the reaction H2* → 2 H* on Al/Rh-terminated RhAl(110) precovered with 4.9 I per nm², 1.01 nm² cell by harmonic transition-state theory on rev-vdW-DF2 (remark: this method missed its lab check on clean surfaces' barriers) => log10(k1/s⁻¹), forward step, T = 200 °C 13.0, log10(k1/s⁻¹), forward step, T = 300 °C 13.1, log10(k1/s⁻¹), forward step, T = 400 °C 13.1, log10 of the backward rate constant in site⁻¹ s⁻¹ at 300 °C and unit coverages 8.7, log10 γ (reaction probability per gas-phase collision with the surface, no blocking by the layer, 300 °C) -0.9
the reaction SiI3OCH(CH3)2* → CH3CH(CH3)O* + SiI3* on Si/Ti-terminated Ti5Si3(0001) by r2SCAN+rVV10//rev-vdW-DF2 (remark: the same calculation in rev-vdW-DF2 missed its lab check; run without spin, with rev-vdW-DF2's change with spin added; the program warned about an electronic state; an adsorbate has partly split; it probably has a faster way to split; further bonds break past the saddle) => reaction barrier measured from the adsorbed reactant 0.67 eV
NiSi (nickel monosilicide) in Pnma, P interstitial migration, P on the Si site with that atom kicked out in the ground state, along the fastest diffusion direction, [010] by r2SCAN + harmonic transition-state theory (remark: not checked against measurements; the lowest interstitial has a host atom off its site, which may take a high barrier to reach; in the undisturbed crystal it would dissolve less, bind to vacancies much more strongly and perhaps move faster; one saddle of the network is mostly a move of host atoms, with an assumed prefactor; most of the impurity would be trapped at vacancies, so a measured diffusivity would be lower; reaching this path from the most stable site may cost more) => log10 of the diffusion coefficient in m²/s at 100 °C -29.3, log10 of the diffusion coefficient in m²/s at 400 °C -19.5, log10 of the diffusion coefficient in m²/s at 800 °C -14.9, apparent activation energy of the diffusion coefficient at 400 °C 1.64 eV, common logarithm of the diffusion frequency factor D₀ in m²/s at 400 °C -7.3
transition state of the gas-phase oxidative addition Ir(hfac)(CO)2 + HI → IrH(hfac)I(CO)2, singlet path; hfac: hexafluoroacetylacetonate by ωB97X-D3(BJ) => r(I–H) for the bond being broken 1.88 angstrom, MBO of the breaking I–H bond 0.55, incipient Ir–I bond distance 2.93 angstrom, Mayer's bond order for the nascent iridium-iodine bond 0.43, incipient Ir–H bond distance 1.68 angstrom, Mayer's bond order for the nascent iridium-hydrogen bond 0.45
(101)-oriented alpha-cristobalite SiO₂ with 4.9 Q3 Si-OH surface sites per nm², band of the O-H stretch of hydrogen-bonded OH bonded to Si (2 modes per cell) at the reacting site before the step B-O-H* + HfCl4 → B-O-HfCl3* + HCl (earlier: BCl3 binds at O-H and loses Cl as HCl, then H2O replaces the grafted group's Cl with OH, releasing HCl (twice)), lateral cell size 1.6 nm² by r2SCAN+rVV10 (remark: such values missed their lab check in r2SCAN+rVV10) => mean harmonic wavenumber weighted by IR intensity 3577 cm⁻¹, harmonic wavenumber with deuterium substituted for hydrogen 2609 cm⁻¹
In-Ga-Zn oxide (amorphous, 1:1:2 metal atomic ratio), O atom (bonded to 1 Ga and 3 Zn; 3.71 Å from the defect) at an O vacancy with one H 4.8 Å away (charge -1; as H on metal; the missing O was bonded to 1 In and 2 Zn; the metals nearest to the vacant site are In at 1.4 Å, Zn at 2.0 Å, Zn at 2.5 Å, Zn at 3.1 Å and Zn at 3.3 Å) by LAK on r2SCAN geometries (remark: such values missed their lab check; a learned potential made the glass; metals trap two of the electrons, and in HSE06 such forms are almost never as stable as charge +1) => ¹⁷O NMR quadrupolar coupling parameter C_Q -2.01 MHz
one adsorbed Al atom on an Ag(100) substrate by r2SCAN+rVV10 => d(ad–Ag), shortest, most stable site 2.57 angstrom, perpendicular height over the clean surface's highest atom, in the most favorable site 1.51 angstrom, QTAIM (Bader) charge at the minimum-energy site 0.93 e, absolute value of the Hirshfeld-projected spin moment on the adatom, most stable site 0.00 μB
CH₃C* + O* → CH₂C* + OH* on Ir(100) by r2SCAN+rVV10//rev-vdW-DF2 (remark: the same calculation in rev-vdW-DF2 missed its lab check) => transition-state energy relative to the separately adsorbed reactants 0.96 eV
3-atom W cluster on the bare IrO₂(110) surface by r2SCAN+rVV10 (remark: the thin slab distorts; this method missed its lab check; reactions weren't searched for, so a lower one may exist) => relative energy of the surface-bond-cleaving geometry versus the lowest-lying intact geometry -4.65 eV
amorphous In-Zn-O with In:Zn = 1:1, O atom (bonded to 2 In and 2 Zn; 3.88 Å from the defect) at an O vacancy (charge +2; the missing O was bonded to 2 In and 2 Zn; nearest metals Zn at 2.4 Å, In at 2.5 Å, Zn at 2.7 Å, In at 2.8 Å and Zn at 2.9 Å) by r²SCAN (remark: such values missed their lab check; a learned potential made the glass) => ¹⁷O NMR quadrupolar coupling parameter C_Q -2.98 MHz, electric field gradient asymmetry parameter 0.56
the gas-phase dissociation AlH(NMe2)2⁺ → AlH(NMe2) + NMe2⁺ (rearranged) by ωB97M-V//ωB97X-D3(BJ) (remark: not checked against measurements) => dissociation energy at 0 K 2.02 eV
silicon-rich hydrogenated amorphous silicon nitride (SiN:H) with 13% H (modelled as Si52N56H16), reaction Si-N + HBr → Si-Br + H-N of one molecule with one Si-N bond, at one 1.82 Å bond picked as typical, with the attacked Si bonded to 3 N and 1 Si, and the leaving N to 3 Si at angles of 104° and 113° to the bond, before the molecule comes by r2SCAN+rVV10 (remark: the glass is a bond-switching model) => q_Bader(attacked Si) 1.92 e, Bader effective charge of the departing N atom -2.28 e
hydroxylated m-ZrO₂(1̄11) slab with 4.5 bridge-bonded OH per nm² of surface, surface Zr atom (bonded to 6 O, and to Cl of the adsorbate; 1.5 Å below the adsorbate-free surface's top heavy atom) beside reacted SOCl2 (split into OS (on O and Zr), HCl (with H from the slab, on Zr) and Cl (on Zr)), θ = 0.75 nm⁻² by HSE06 ΔSCF on r2SCAN+rVV10 geometries (remark: its lab check passed, but had no case like this; its calibration, in a metal, may not carry over; other products may be lower; less sure for a transition metal in a compound) => Zr 3d5/2 binding energy (referenced to the vacuum level of the adsorbate-free surface, calibrated to one measured line) 186.28 eV
otherwise hydrogen-covered silicon (001)-(2×1) surface, reaction SiF4(g) → SiF3* + F* (dissociative adsorption) at neighbouring atoms of two dimers in one row (bare Si and bare Si), 2.36 nm² slab cell by rev-vdW-DF2//r2SCAN+rVV10 (remark: not checked against measurements) => binding energy before reaction (negative if bound) -0.22 eV, E(product) − E(separated reactants) -2.11 eV
reconstructed amorphous Al₂O₃ with F, one impact of a neutral 50 eV Ar atom, incidence 0° from the normal, target 0.1 Å from the outermost atom, F, straight path 0.07 Å from F elevated 1.3 Å above the top and 0.98 Å from Al at the top, T_slab = 0 K, depth counted down from the host's highest atom, negative above by r2SCAN molecular dynamics (remark: one trajectory, not a mean; a learned potential made the glass) => projectile's kinetic energy 0.8 fs into the simulation 50.01 eV, projectile's kinetic energy 5 fs into the simulation 49.85 eV, projectile's kinetic energy 9.2 fs into the simulation 47.76 eV, projectile's kinetic energy 14.3 fs into the simulation 30.21 eV, projectile's kinetic energy 16.2 fs into the simulation 20.84 eV, projectile's kinetic energy 22.5 fs into the simulation 4.25 eV
In-Ga-Zn oxide (amorphous, 3:1:1 metal atomic ratio), H atom (neighbours Zn at 1.74 Å (which has 3 O), In at 1.93 Å (5 O); nearest O at 2.46 and 2.49 Å) at an O vacancy holding one H (charge 0; as H on metal; the missing O was bonded to 2 In and 1 Zn; nearest metals In at 1.9 Å, Zn at 2.0 Å, In at 2.5 Å, Ga at 3.3 Å and In at 3.5 Å) by HSE06 on r2SCAN geometries (remark: a learned potential made the glass; it may ionize in a larger cell; this form is never the stable one in HSE06) => s-projected atomic spin population (PAW sphere) 0.016 electrons
HfO2 in Pca21, Si on Hf's site next to interstitial O, charge +1, spin 1/2, about C1 symmetry, nucleus: O with 1 Si at 1.89 Å and 2 Hf at 2.09 to 2.17 Å, 2.39 Å from the atom with the most spin by HSE06 (remark: the electron may be partly the host's own) => PAW-sphere p spin population of the atom 0.038 electrons
cubic In₂O₃ (space group Ia-3) in which Br replaces 2.08% of the O atoms (9.5×10²⁰ cm⁻³), periodically doped with neutral impurities, r2SCAN cell parameters from before doping, excluding SOC by r²SCAN (remark: not checked against measurements) => root-mean-square matrix element for electron scattering by dopants, multiplied by the cell volume, at wavevector transfer 0.62 Å⁻¹ and 1.21 eV from the band edge 24 eV Å³
luzonite Ga₃AlAs₄ in P4̄3m, Sr_{Ga}, atomically ordered alloy by r²SCAN => net atomic charge of Sr from Bader analysis, defect charge state -1 1.41 e
gas-phase dissociative ionization e⁻ + VH(NHMe)3 → V(NHMe)3⁺ + H + 2 e⁻ by ωB97M-V//ωB97X-D3(BJ) (remark: not checked against measurements) => thermodynamic energy threshold E_thr at 0 K 8.71 eV
SiH₂CH₃(ads) on Si-terminated t-MoSi₂(112) (Br precoverage = 6.5 nm⁻²), simulation cell of 1.24 nm² in the surface plane by r2SCAN+rVV10//rev-vdW-DF2 (remark: the same calculation in rev-vdW-DF2 missed its lab check on clean surfaces; the surface itself rearranges; the layer rearranges into a higher form than its reference, and a lower one may exist; the layer has a lower arrangement that the search missed) => formation energy relative to CH₄(g), SiH₄(g) and H₂(g) 0.07 eV, E_ads − E_ads(clean surface), positive if weaker 0.74 eV
Ca on Ga's site with added H near the interface of Al2O3 on GaN(0001), 3.3 Å into the GaN from its (0001) gallium-face interface with Al₂O₃ (interface 1) by HISS (remark: one site in one model; its depth differs with its charge; not checked against measurements) => binding energy of H relative to a free H atom (positive if bound), charge state 0 before and after binding 4.08 eV, binding energy relative to an isolated H atom with the Fermi level at midgap of GaN (positive = bound) 3.16 eV, H binding energy Eb (free-atom reference, positive if bound, EF at the GaN CBM) 1.13 eV
Si₃₂P₄O₇₄ supercell representing PSG with Si/P = 8, reaction P-O + CH3OH → P-OCH3 + H-O of one molecule with one P-O bond, at the top of the reaction barrier for one typical bond of 1.56 Å, first shell of 4 O around the attacked P and 1 P + 1 Si around the departing O, whose bond angle is 124° by r2SCAN+rVV10 (remark: the glass is a bond-switching model; the highest of 2 saddles; the H passes by way of another atom; a higher saddle may lie on the way) => imaginary frequency ν‡ with the rest of the glass network frozen 1205 cm⁻¹, P(attacked)–O(leaving) distance 1.57 angstrom, interatomic distance from the attacked P center to the O of the reacting molecule 1.97 angstrom, interatomic distance between the reacting molecule's O and the migrating H 1.17 angstrom, distance between the leaving O and the transferred H 2.71 angstrom
AlH2(MeCp) adsorbed on Al-terminated D023-ZrAl3(110) by r2SCAN+rVV10//rev-vdW-DF2 (remark: the same calculation in rev-vdW-DF2 missed its lab check on binding energies) => G_ads (harmonic), 10 Pa, 200 °C -1.30 eV, G_ads (harmonic), 10 Pa, 300 °C -1.00 eV, G_ads (harmonic), 10 Pa, 400 °C -0.71 eV
wurtzite aluminum nitride in P6₃mc, C_{N}–O_{N} complex, net charge -1, electron spin 1/2, roughly Cs local symmetry by PBEsol on HSE06 geometries (remark: this charge is never the stable one) => net spin magnetization summed over all Al sites 0.58 electrons, net spin magnetization summed over all C sites 0.01 electrons, net spin magnetization summed over all N sites 0.32 electrons, net spin magnetization summed over all O sites 0.10 electrons
wurtzite AlN with B on 8.33% of the cation sites and La on 8.33% of the cation sites, stress-free, one quasi-random Al40B4La4N48 cell, lowest unconstrained path found for polarization reversal in 48 formula units by r2SCAN+rVV10 => V/N_cation at the transition state 21.88 Å3, (c/a)_TS 1.592, computed band gap (at the transition state) 2.8 eV
TiN(111) with 1 ML O in the next-layer N positions and H on one third of the O, band of the antisymmetric Ti-O stretch of O bonded to Mo and three Ti (one mode per cell) at the reacting site after the step O-H* + MoO2Cl2 → O-MoO2Cl* + HCl, lateral cell size 0.9 nm² by r2SCAN+rVV10 (remark: not checked against measurements; an idealized termination; the product may have lower forms) => absolute IR intensity A per cell (E-field perpendicular to the surface) 1.7 km/mol
amorphous In-Ga-O with In:Ga = 1:2, 10 O atoms (those within 4 Å of the defect) at an O vacancy holding one H (charge -1; as H on metal; the missing O was bonded to 2 In and 1 Ga; nearest metals Ga at 1.6 Å, In at 2.4 Å, In at 2.5 Å, Ga at 3.2 Å and Ga at 3.4 Å) by r²SCAN (remark: not checked against measurements; a learned potential made the glass; metals trap two of the electrons, and in HSE06 such forms are almost never as stable as charge +1; includes a lasting rearrangement of the glass; without the cell's charged background, about 0.2 eV higher per unit of positive charge) => mean O 1s ΔBE (initial state, same atoms, defective minus defect-free) 0.19 eV
otherwise H-terminated diamond (110) surface, reaction H(g) + Cl* → HCl(g) (abstraction by a radical) at a surface C atom, H* on an C next to the site, 1.07 nm² cell by r2SCAN+rVV10 (remark: not checked against measurements) => E(separated products) − E(separated reactants) -1.49 eV, reaction energy excluding product desorption (separated reactants to adsorbed products) -1.69 eV, desorption energy of the gaseous product 0.21 eV
interstitial H near the Ge(001)/Al₂O₃ interface, 0.5 Å into the amorphous Al2O3 from interface 2, the lower (001) face of Ge against Al2O3, bonded to 1 O at charge +1, bonded to 1 O at charge -1 by HSE06 (remark: one site in one model; the H stays a proton, with its electrons on the stack's own atoms; not converged with the cell's size; this method missed its lab check) => ε(+1/-1) − E_VBM, Ge 0.64 eV, separation of the Ge conduction-band bottom from the +1/-1 charge-state transition level, E_CBM − ε 0.02 eV, Fermi level above the amorphous Al₂O₃ VBM at which charge states +1 and -1 have equal formation energy 2.90 eV, energy from the +1/-1 transition level up to the amorphous Al₂O₃ CBM 2.54 eV
amorphous In-Zn-O with In:Zn = 5:1, In atom (bonded to 5 O at 2.05 to 2.34 Å), defect-free, melt-quenched sample 4 by LAK on r2SCAN geometries (remark: such values missed their lab check, which had only other elements; a learned potential made the glass) => ¹¹⁵In nuclear quadrupole coupling constant (C_Q) -349 MHz
reaction Ni(iPr-amd)* + H* → Ni* + HiPr-amd* on Al-terminated NiAl(100), HiPr-amd: N,N'-diisopropylacetamidine, iPr-amd: N,N'-diisopropylacetamidinate by rev-vdW-DF2 (remark: this method puts whole depositions too far uphill) => reaction energy for separately adsorbed reactants and products 0.18 eV